Computed values

monoclinic Ga₂O₃, S-N pair (S_O–N_O), charge state +3, at the O site coordinated by 3 Ga at 1.84–1.94 Å by r²SCAN (remark: such values missed their lab check, which had only other elements) -> initial-state Ga 2p binding-energy shift from the perfect crystal (one atom 3.5 Å from the defect's centre) 1.42 eV, initial-state Ga 2p binding-energy shift from the perfect crystal (one atom 4.5 Å from the defect's centre) 1.32 eV
GaN, Ga-Ca pair (Gaᵢ–Ca_Ga), net charge 0 e by r²SCAN (remark: such values missed their lab check, which had only other elements) -> initial-state Ga 2p binding-energy shift from the perfect crystal (one atom 3.9 Å from the defect's centre) 0.68 eV